| Crystal | Space group | System | Method | E_form [eV] |
|---|---|---|---|---|
| alpha-Bi2O5Se | - | neutral missing oxygen atom, lattice site 8d, (x, y, z) = (0.3, 0.16, 0.75), μ_O at the O-rich limit | r2SCAN+rVV10 | 2.6 |
| F6SiV | R-3, rhombohedral | neutral missing fluorine atom, fluorine chemical potential at its upper limit | r2SCAN+U | 6.5 |
| Fe4P2Sc | P4_2/mnm, tetragonal | neutral missing iron atom, iron chemical potential at its upper limit | r2SCAN | 1.1 |
| B36CCa3Si9 | R3m, rhombohedral | neutral missing boron atom, Wyckoff position 9b (0.24, 0.76, 0.44), in the B-rich limit | r2SCAN | 3.4 |